Simulation summary

Q: What does SCAN+rVV10 give for Ag2Cu3 in R-3m?
A: The density of states within about 0.2 eV of the Fermi level is 0.279 states/eV per atom.

Task: estimate the HSE06 hybrid DFT result for the (10-10) Ti5Ni7 surface in P-3m1 (12.4 Å thin film).
Answer: density of states within about 0.2 eV of the Fermi level 0.673 states/eV per atom

Q: What does HSE06 hybrid DFT give for a slab cut parallel to the (110) plane of WIr (~8 Å thick ({100} of the parent cubic lattice))?
A: The density of states within about 0.2 eV of the Fermi level is 0.621 states/eV per atom.

Q: What does r2SCAN meta-GGA give for the (010) SrAg2In5 surface in Immm (12.2 Å thin film)?
A: The density of states within about 0.2 eV of the Fermi level is 0.375 states/eV per atom.

Task: estimate the vdW-DF2 result for dititanium nitride in P-31m.
Answer: density of states within about 0.2 eV of the Fermi level 0.882 states/eV per atom

Q: What does HSE06 hybrid DFT give for the (010) surface of Au4InSn2 in Pbam (10.4 Å film)?
A: The density of states within about 0.2 eV of the Fermi level is 0.290 states/eV per atom.

Task: estimate the r2SCAN+rVV10 result for the (11-20) V3Cr4 surface in R3m (10.1 Å thin film).
Answer: density of states within about 0.2 eV of the Fermi level 0.884 states/eV per atom

Task: estimate the DFT-LDA result for the (100) Co3Si surface in Pmmn (7.9 Å thin film).
Answer: density of states within about 0.2 eV of the Fermi level 1.196 states/eV per atom, spin polarisation near the Fermi level -50.56 % and largest spin moment on one atom 1.221 μB

Task: estimate the DFT (PBEsol) result for the (11-20) Sc3Sb2S surface in P-3m1 (3.9 Å thin film).
Answer: density of states within about 0.2 eV of the Fermi level 0.516 states/eV per atom

Task: estimate the r2SCAN+SOC result for ordered RuGe0.5Si0.5 in Fm-3m.
Answer: density of states within about 0.2 eV of the Fermi level 0.166 states/eV per atom and mean Fermi velocity 8.871 10⁵ m/s

Task: estimate the HSE12s+SOC result for the (11-20) surface of LuPtP in P-6m2 (6.1 Å film).
Answer: density of states within about 0.2 eV of the Fermi level 0.239 states/eV per atom

Q: What does DFT (PBEsol) give for a slab cut parallel to the (100) plane of chromium diphosphide (thickness t ≈ 7 Å)?
A: The density of states within about 0.2 eV of the Fermi level is 0.566 states/eV per atom.

Q: What does vdW-DF-cx give for a (100) film of Ca2Ni2Ge (about 9 Å thick (on the ordered crystal's own axes), with Sr for the outermost Ca) (remark: doubtful)?
A: The density of states within about 0.2 eV of the Fermi level is 0.610 states/eV per atom.

Task: estimate the HSE06 hybrid DFT result for Au6In2Sn in C2/m.
Answer: density of states within about 0.2 eV of the Fermi level 0.262 states/eV per atom

Q: What does r2SCAN meta-GGA give for the (11-20) C40 titanium disilicide surface (3.9 Å thin film)?
A: The density of states within about 0.2 eV of the Fermi level is 0.673 states/eV per atom.

Q: What does vdW-DF3-opt2 give for the (10-10) Ti3Co2Au3 surface in P-62m (11.8 Å thin film)?
A: The density of states within about 0.2 eV of the Fermi level is 0.983 states/eV per atom.